Simulation summary

Task: estimate the CCSD(T)//ωB97X-D3(BJ) result for the gas-phase ion-pair dissociation e⁻ + AsOF → AsO⁺ + F⁻ + e⁻ (remark: not checked against measurements).
Answer: thermochemical threshold energy at 0 K 9.76 eV

Task: estimate the ωB97X-D3(BJ) result for gaseous GaMeBr (name: bromo(methyl)gallium).
Answer: Hirshfeld charge on the Ga atom 0.34 e, Hirshfeld charge on the methyl ligand -0.10 e, Hirshfeld charge on the Br atom -0.24 e, Hirshfeld spin population on the Ga atom 0.68, Hirshfeld spin population on the methyl ligand 0.20 and Hirshfeld spin population on the Br atom 0.12

Q: What does harmonic transition-state theory on rev-vdW-DF2 give for Co(CH2CHCH)_ads → Co_ads + CH2CHCH_ads on Co/Si-terminated CoSi(100) (remark: this method missed its lab check on barriers)?
A: The log10 of the forward rate constant in s⁻¹ (200 °C) is -1.7, the log10 of the forward rate constant in s⁻¹ (300 °C) is 0.8, the log10 of the forward rate constant in s⁻¹ (400 °C) is 2.5 and the log10 of the backward rate constant in s⁻¹ (300 °C, per site at unit coverages) is 5.9.

Q: What does harmonic transition-state theory on optB88-vdW//rev-vdW-DF2 give for the reaction Rh(cyclo[CCHCHCHCH])* → Rh* + cyclo[CCHCHCHCH]* on Si-terminated MnP-type RhSi(011) (axes b < a < c) (remark: the same calculation in rev-vdW-DF2 missed its lab check on barriers; the saddle has no imaginary mode on a rigid slab)?
A: The log10 of the forward rate constant in s⁻¹ (200 °C) is -3.0, the log10 of the forward rate constant in s⁻¹ (300 °C) is -0.2, the log10 of the forward rate constant in s⁻¹ (400 °C) is 1.9 and the log10 of the backward rate constant in s⁻¹ (300 °C, per site at unit coverages) is 8.7.

Q: What does r2SCAN ΔSCF on r2SCAN+rVV10 geometries give for a C atom (bonded to 2 F and C, and to Ru of the surface; C-F 1.35 to 1.48 Å, C-C 1.50 Å, C-surface Ru 2.10 Å) of intact adsorbed hexafluorobutadiene on bare Ru(0001) (coverage 0.99 per nm²) (remark: not checked against measurements)?
A: The core-level C 1s binding-energy shift (relative to C bonded to 2 F and C in gaseous C4F6, after adding the adsorbate-free surface's work function) is -3.88 eV, the initial-state part of the C 1s shift (relative to C bonded to 2 F and C in gaseous C4F6, after adding the adsorbate-free surface's work function) is -0.89 eV and the final-state (screening) part of the C 1s shift (relative to C bonded to 2 F and C in gaseous C4F6, after adding the adsorbate-free surface's work function) is -2.99 eV.

Task: estimate the CCSD(T)//ωB97X-D3(BJ) result for gaseous pyrazine.
Answer: vertical ionization energy 9.68 eV and adiabatic ionization energy 9.31 eV

Task: estimate the r2SCAN on r2SCAN+rVV10 geometries result for intact adsorbed pyrrole on p(2×2) asymmetric-dimer reconstruction of clean Si(100) (coverage 0.85 per nm²).
Answer: shift of the vacuum level by the adsorbate (relative to the adsorbate-free surface) -0.62 eV

Q: What does r2SCAN+rVV10 give for La-doped wurtzite AlN with La on 16.7% of cation sites ((0001) film at +1% biaxial strain, one quasi-random Al40La8N48 cell)?
A: The mean Born effective charge of Al (perpendicular to c) is 2.61 e, the mean Born effective charge of Al (along c) is 2.72 e, the mean Born effective charge of La (perpendicular to c) is 3.80 e, the mean Born effective charge of La (along c) is 3.98 e, the mean Born effective charge of N (perpendicular to c) is -2.80 e and the mean Born effective charge of N (along c) is -2.93 e.

Task: estimate the ωB97M-V//ωB97X-D3(BJ) result for the gas-phase dissociative ionization e⁻ + AlH3(PMe3) → AlH3 + PMe3⁺ + 2 e⁻ (remark: not checked against measurements).
Answer: thermochemical threshold energy at 0 K 8.86 eV

Task: estimate the r2SCAN+rVV10 result for a C atom (in C4H10Ga; bonded to 3 H and C; C-C 1.53 Å) of reacted GaEt3 (split into C4H10Ga (on Mo) and C2H5 (on Mo)) on clean Mo(110) (coverage 0.89 per nm²) (remark: other products may be lower).
Answer: bond length C-H 1.09 Å and height above the adsorbate-free surface's top heavy atom 4.2 Å

Task: estimate the optB86b-vdW on r2SCAN geometries result for Au on Ni's site in NiAl (Pm-3m) (rich limits set by the pure elements or spontaneous vacancies, ignoring other compounds) (remark: not checked against measurements).
Answer: solution energy (Ni-rich, Au from bulk Au) 1.08 eV and solution energy (Al-rich, Au from bulk Au) 0.02 eV

Q: What does RPBE//r2SCAN+rVV10 give for the reaction HfCl4 → HfCl3* + Cl* on (110)-oriented W with a (2×1) superstructure of O in threefold hollows (one O per two surface W atoms) (1.13 nm² cell) (remark: not checked against measurements)?
A: The reaction energy (from the separated reactants to the adsorbed products) is 0.16 eV.

Q: What does transition-state theory on r2SCAN+rVV10 give for the reaction O-H* + Ru(tmm)(CO)3 → O-Ru(CO)3(tmm·H)* (Ru(tmm)(CO)3 = tricarbonyl(trimethylenemethane)ruthenium) on amorphous HfO2 with 6.7 OH per nm² (1.19 nm² cell, gas at 10 Pa) (remark: this method missed its lab check on sticking probabilities; one patch of a glass that a learned potential made; the product can fall back, so it assumes a further step that takes 1 s)?
A: The log10 of the net rate per site in s⁻¹, ignoring competing reactions (150 °C) is -7.5, the log10 of the net rate per site in s⁻¹, ignoring competing reactions (250 °C) is -8.8, the log10 of the net rate per site in s⁻¹, ignoring competing reactions (350 °C) is -9.7 and the log10 of the net rate per site in s⁻¹, ignoring competing reactions (450 °C) is -10.4.

Q: What does r2SCAN molecular dynamics give for a recoiling Al atom in Al2O3 (corundum structure, bonded to 6 O, 190-atom cell at 0 K, kicked along [1 -0.1 -0.9 0.02], 42° from pointing at a bonded neighbour, on a line that passes 0.5 Å from the Al atom 2.8 Å ahead, one trajectory after a recoil of 88.7 eV)?
A: The potential energy over the perfect crystal's (at 35.67 fs) is 48.13 eV, the potential energy over the perfect crystal's (at 53.36 fs) is 60.99 eV, the potential energy over the perfect crystal's (at 80.46 fs) is 52.41 eV, the potential energy over the perfect crystal's (at 120.91 fs) is 42.32 eV, the potential energy over the perfect crystal's (at 181.57 fs) is 33.44 eV and the potential energy over the perfect crystal's (at 272.38 fs) is 27.85 eV.

Q: What does BEEF-vdW on rev-vdW-DF2 geometries give for an ordered monolayer of the carboxylic acid C12H25NO2 (R-COOH → RCOO* + ½ H2, R = 11-aminoundecyl) on clean Cu(111) (remark: not checked against measurements; a small difference, which magnifies errors)?
A: The reaction energy per added molecule (on going from 3.64 to 4.55 per nm², negative if favourable) is -1.1 eV and the reaction energy per added molecule (on going from 4.55 to 5.21 per nm², negative if favourable) is 0.8 eV.

Task: estimate the r2SCAN-D4//ωB97X-D3(BJ) result for the gas-phase dissociation SeCl(NHMe) → Se(NHMe) + Cl (remark: not checked against measurements).
Answer: bond dissociation energy at 0 K 2.60 eV

Task: estimate the DFT (r2SCAN) result for the Σ3 (22-1)/(001)[1-10] asymmetric tilt grain boundary in L12 Al3Sc.
Answer: shortest Al-Al distance 2.52 Å, shortest Al-Sc distance 2.80 Å and shortest Sc-Sc distance 3.68 Å

Task: estimate the transition-state theory on HSE06-D3(BJ)//r2SCAN+rVV10 result for MoCl5 adsorbed on a full inhibitor layer of (dimethylamino)trimethylsilane (bound by SiMe3(NMe2) + H* → SiC3H9* + C2H7N; 2.8 per nm²) on amorphous SiO2 surface with an OH density of 4.1 nm⁻² (1.45 nm² cell, gas at 10 Pa) (remark: not checked against measurements; one patch of a glass that a learned potential made; the slab has a lower form; with estimated vibrations).
Answer: log10 of the equilibrium fractional coverage by the intact molecule, ignoring reactions (400 °C) -8.1

Task: estimate the CCSD(T)//ωB97X-D3(BJ) result for the gas-phase dissociative electron attachment e⁻ + InMe2(NSi2H6) → InMe(NSi2H6)⁻ + CH3 (remark: not checked against measurements).
Answer: thermochemical threshold energy at 0 K 0.50 eV

Q: What does ωB97M-V//r2SCAN+rVV10 give for NbCl5 adsorbed on β-Si3N4(0001) with 6.0 NH2 and 6.0 NH per nm² (coverage 0.67 per nm², intact) (remark: not checked against measurements)?
A: The adsorption energy (negative if bound) is -1.49 eV.

Task: estimate the DFT (r2SCAN) result for an O atom (bonded to 4 Zn; 3.20 Å from the defect) at interstitial H (charge -1; as H on metal; nearest metals Zn at 1.6 Å, Zn at 1.7 Å, Zn at 2.2 Å, Zn at 2.8 Å and Zn at 3.2 Å) in amorphous Ga-Zn oxide (Ga:Zn = 1:5) (remark: such values missed their lab check; a learned potential made the glass; usually not the lowest form at this charge; includes a lasting rearrangement of the glass).
Answer: quadrupole coupling C_Q of ¹⁷O 1.46 MHz and field-gradient asymmetry η 0.87

Task: estimate the transition-state theory with Eckart tunneling on PW6B95-D3(BJ)//ωB97X-D3(BJ) result for the gas-phase ligand exchange CuCl + Si2H6 → CuH + SiH3SiH2Cl (remark: not checked against measurements).
Answer: log10 of the rate constant in cm³ molecule⁻¹ s⁻¹ (100 °C, high-pressure limit) -14.7, log10 of the rate constant in cm³ molecule⁻¹ s⁻¹ (200 °C, high-pressure limit) -14.2, log10 of the rate constant in cm³ molecule⁻¹ s⁻¹ (300 °C, high-pressure limit) -14.0 and log10 of the rate constant in cm³ molecule⁻¹ s⁻¹ (400 °C, high-pressure limit) -13.8

Q: What does DFT (r2SCAN) give for regular network Zn-O bond near the interface of a-InGaZnO4 with an a-SiO2 overlayer (0.6 Å into the amorphous SiO2 from interface 1, total charge 0, reaction: Zn-O + H2 → Zn-H + H-O) (remark: one path at one site in one model; not checked against measurements)?
A: The forward barrier is 2.43 eV, the reverse barrier is 0.32 eV and the reaction energy (final less initial state) is 2.12 eV.

When Ni2Si (Pnma) is measured, the work function is 4.79 eV (polycrystal).
Q: What does r2SCAN+rVV10//rev-vdW-DF2 give for the (111) surface of Ni2Si (Pnma) (outer planes as cut: Ni/Ni/Si/Si at depths of 0.0/0.2/0.7/0.9 Å, axes: 5.0 × 3.7 × 7.0 Å) (remark: not checked against measurements)?
A: The work function is 4.78 eV.

Task: estimate the ωB97M-V//ωB97X-D3(BJ) result for gaseous Cu(thd) (name: (2,2,6,6-tetramethyl-3,5-heptanedionato)copper).
Answer: Cu 3d share of the orbital emptied by vertical ionization 50 %, O 2p share of the orbital emptied by vertical ionization 38 %, C 2p share of the orbital emptied by vertical ionization 8 % and root-mean-square radius of the orbital emptied by vertical ionization 1.7 Å

Task: estimate the harmonic transition-state theory on r2SCAN+rVV10//rev-vdW-DF2 result for the loss of one H atom from adsorbed CH3CH to the Al/Co-terminated CoAl(110) surface, leaving CH2CH* and H* (remark: the same calculation in rev-vdW-DF2 missed its lab check on barriers; the slab's lower magnetic state isn't used).
Answer: log10 of the forward rate constant in s⁻¹ (200 °C) 8.6, log10 of the forward rate constant in s⁻¹ (300 °C) 9.1, log10 of the forward rate constant in s⁻¹ (400 °C) 9.5 and log10 of the backward rate constant in s⁻¹ (300 °C, per site at unit coverages) 5.0

Task: estimate the ωB97M-V//ωB97X-D3(BJ) result for gaseous BCl2(NHMe) (name: dichloro(methylamino)borane) (remark: not checked against measurements; the ion is at best metastable; a dipole-bound anion wouldn't show in this basis).
Answer: adiabatic electron affinity -0.72 eV

Task: estimate the HSE06 on r2SCAN+rVV10 geometries result for MoS2 (3 layers, stacking AbA/CaC/AbA) (sites lettered from the bottom, anions in capitals, in an applied vertical field D/ε0, positive upward, atoms held fixed, steps are vacuum above minus below, without the applied field's own drop) (remark: not checked against measurements).
Answer: electrostatic potential step at -2 V/nm -3041.3 mV, electrostatic potential step at 0 V/nm 0.0 mV and electrostatic potential step at 2 V/nm 3041.4 mV

Task: estimate the r2SCAN on HSE06 geometries result for interstitial N in wurtzite GaN (P63mc) (charge +1, spin 1, about Cs symmetry).
Answer: net spin on all the Ga atoms 0.16 electrons and net spin on all the N atoms 1.84 electrons

Task: estimate the DFT (r2SCAN) result for polar orthorhombic (Pca21) Hf0.25Zr0.75O2 with uncompensated vacancies on 6.25% of the O sites (stress-free, one quasi-random Zr24Hf8O60 cell, uniform polarization reversal with oxygen crossing the cation planes, through Pbcm) (remark: not checked against measurements).
Answer: switching barrier 124.1 meV per formula unit, energy of the reversed state relative to the start, with the dopants left in place 12.8 meV per formula unit and spontaneous polarization (half the charge switched along c) 64.9 μC/cm²

Task: estimate the DD-RSH-CAM result for Si replacing Se in rhombohedral indium monoselenide (on the 3a site with 3 In neighbours at a mean 2.65 Å).
Answer: emission width at 300 K (electron capture at charge 0) 0.24 eV

Q: What does hybrid DFT (HSE06) give for a B vacancy in cubic boron arsenide (F-43m, #216) (in its lowest form at each charge) (remark: not checked against measurements)?
A: The relaxation volume (charge -2, Fermi level at the valence band top) is -1.8 Å³, the relaxation volume (charge -2, Fermi level at the conduction band bottom) is 0.3 Å³, the slope of the formation energy with tensile biaxial strain in the (001) plane (charge -2, Fermi level at the valence band top, minimum over orientations) is 1 meV/%, the slope of the formation energy with tensile biaxial strain in the (001) plane (charge -2, Fermi level at the valence band top, maximum over orientations) is 72 meV/%, the slope of the formation energy with tensile strain under uniaxial stress along [110] (charge -2, Fermi level at the valence band top, minimum over orientations) is -23 meV/% and the slope of the formation energy with tensile strain under uniaxial stress along [110] (charge -2, Fermi level at the valence band top, maximum over orientations) is 93 meV/%.